Crystal  Space group  Method  Formation enthalpy [eV per atom]
YCu2Ga2  P4/nmm, tetragonal  PBEsol  -0.5
MgCu2SiS2Se2  C2, monoclinic  HSE06  -0.8